First-principles data

- tetragonal Fe2Al [I4/mmm, No. 139], (101) face, film 13.6 angstroms in thickness: PBEsol surface energy σ 2.45 J m⁻²